Task: estimate the ωB97M-V/SMD//B3LYP-D4 result for the second intermediate in the aqueous oxidation of the Si-Si bond of Si(SiH3)F2-SiH3 (a cluster model of silicon) by H2O2 (1 further explicit water, etchant at 1 mol/L, multistep oxidation; at this point: adduct).
Answer: WBI(Si–Si_leaving) 0.91, charge of the central Si in Knizia's intrinsic atomic orbital scheme 1.20 e, IAO-derived partial atomic charge on the Si being displaced 0.29 e and Wiberg bond order of the new Si–O bond 0.50

Q: What does ωB97M-V/SMD//B3LYP-D4 give for the first transition state in the aqueous oxidation of the Si-Si bond of SiF2-Si on an edge of a ten-atom cage cut from silicon and capped with H, as on a (100) face (a cluster model of silicon) by H2O2 with HF (3 further explicit waters, etchant at 1 mol/L, its parts already together, multistep oxidation; at this point: Si-O forms and H transfer)?
A: The WBI(Si–Si_leaving) is 0.90, the charge of the central Si in Knizia's intrinsic atomic orbital scheme is 1.18 e, the IAO-derived partial atomic charge on the Si being displaced is -0.04 e and the Wiberg bond order (WBO) of the forming silicon–oxygen bond is 0.35.

Q: What does ωB97M-V/SMD//B3LYP-D4 give for the second transition state in the aqueous cleavage of the Si-Si bond of SiH(OH)2-SiH3 (a cluster model of silicon) by F⁻ with NH4⁺ (3 further explicit waters, etchant at 1 mol/L, its parts already together, associative path; at this point: Si-Si breaks)?
A: The WBI(Si–Si_leaving) is 0.27, the charge of the central Si in Knizia's intrinsic atomic orbital scheme is 1.62 e and the IAO-derived partial atomic charge on the Si being displaced is -0.24 e.